First-principles data

crystal; system; method; remark; log10 k_des (k_des in s⁻¹) for the gaseous product at 250 °C; base-10 logarithm of the reactive sticking coefficient, 250 °C
a-SiO2 slab with 4.1 surface OH per nm²; "reaction Mo(CO)6 → Mo(CO)5* + CO at a full inhibitor layer of (dimethylamino)dimethyl(octyl)silane (bound by SiMe2(nOct)(NMe2) + H* → SiC10H23* + C2H7N; 2.8 per nm²), less one molecule per cell,, 1.45 nm² slab cell, gas phase at 10 Pa"; transition-state theory on r2SCAN+rVV10; "not checked against measurements; one patch of a glass that a learned potential made; the reference layer relaxed to a lower form; the slab has a lower form; with estimated vibrations"; 12.9; -14.9